Crystal & System & Method & Remark & Result \\
\hline
amorphous Si$_{44}$O$_{66}$ (SiOₓ, x = 1.5) & reaction Si-O + H2 → Si-H + H-O of one molecule with one Si-O bond, single 1.66 Å Si-O bond singled out for a low TS, attacked Si center bearing 3 O and 1 Si, outgoing O attached to 2 Si with its other bond 121° from the one that breaks & r2SCAN+rVV10 & this method missed its lab check on reaction energies; the glass is a bond-switching model & ΔE$_{r}$ with respect to the isolated gas molecule and the empty glass host (exothermic if < 0) 1.21 eV \\
reaction of adsorbed 1,5-cyclooctadiene with adsorbed O to give cyclo[CCH$_{2}$CH$_{2}$CHCHCH$_{2}$CH$_{2}$CH]* and OH* on Ir(100) & cod: 1,5-cyclooctadiene & rev-vdW-DF2 & not checked against measurements & reaction energy with each species adsorbed separately -0.27 eV \\
non-crystalline InGaZnO$_{4}$ with 6.9 surface OH per nm² & reaction O-H* + O-ZnEt* → (O)2Zn* + C2H6 (later ligand exchange; following O-H* + ZnEt2 → O-ZnEt* + C2H6; the grafted Zn is bonded to two O of the surface), lateral cell area of 1.16 nm² & RPBE//r2SCAN+rVV10 & not checked against measurements; one patch of a glass that a learned potential made & reaction energy including product desorption, at the best site found 0.34 eV \\
splitting of surface-bound SiH$_{2}$Cl$_{2}$ into adsorbed SiH$_{2}$Cl and one chlorine adatom on the silicon-terminated (111) face of NiSi$_{2}$ precovered with 15.6 nickel atoms per square nanometer & lateral cell area: 1.15 nm² & rev-vdW-DF2 & not checked against measurements; an adsorbed state may be short-lived; it may split as it lands & reaction energy with each species adsorbed separately -0.14 eV \\
the reaction NH* + O* → OH* + N* on Al-terminated Ni2Al3(10-11) & - & r2SCAN+rVV10//rev-vdW-DF2 & not checked against measurements & reaction energy with each species adsorbed separately 0.26 eV \\
SiH$_{3}$I* → SiH$_{3}$* + I* on Si-terminated HfSi(210) (b < c < a) & - & RPBE//rev-vdW-DF2 & not checked against measurements & reaction energy with each species adsorbed separately -0.30 eV \\
breakup of surface-bound ScI$_{2}$ into an adsorbed ScI fragment and one iodine adatom on the scandium/silicon-terminated (010) face of ScSi (c the shortest axis, b the longest) & - & rev-vdW-DF2 & this method puts whole depositions too far uphill & reaction energy with each species adsorbed separately 0.62 eV \\
elementary step AlH(CH$_{3}$)$_{2}$I* → AlH(CH$_{3}$)I* + CH$_{3}$* over Al/Cu-terminated CuAl$_{2}$(101) (θ phase) & - & rev-vdW-DF2 & this method puts whole depositions too far uphill; a bond is so stretched that an adsorbate may be little more than its pieces & reaction energy with each species adsorbed separately 0.01 eV \\